{"compound": "α-cristobalite SiO2(101) surface with 4.9 single silanol groups/nm²", "system": "reaction Al-O-H* + Sn(NMe2)4 → Al-O-Sn(NMe2)3* + HNMe2 (next cycle's ligand exchange; following O-H* + AlMe3 → O-AlMe2* + CH4 and then O-AlMe2* + H2O → O-AlMe(OH)* + CH4 and then O-AlMe(OH)* + H2O → O-Al(OH)2* + CH4; the grafted Al is bonded to one O and one OH of the surface), 1.63 nm² cell", "method": "rev-vdW-DF2//r²SCAN+rVV10", "remark": "not checked against measurements; includes a rearrangement of the surface; the starting surface has a lower form", "energy of adsorption of the unreacted species (exothermic taken as negative) [eV]": -1.51}
{"compound": "amorphous AlF3", "system": "ligand transfer F* + TiCl4 → Cl* + TiFCl3, which hands Cl to a top Al atom (originally bonded to 5 F), 1.39 nm² cell", "method": "HSE06-D3(BJ)//r²SCAN+rVV10", "remark": "not checked against measurements; one site of one small amorphous model", "adsorption energy of the unreacted molecule (negative = exothermic) [eV]": -0.85, "energy of reaction between the separated reactants and the separated products [eV]": 0.09, "reaction energy from the separated reactants to the adsorbed products, before desorption [eV]": -0.88, "E_des(product) [eV]": 0.97}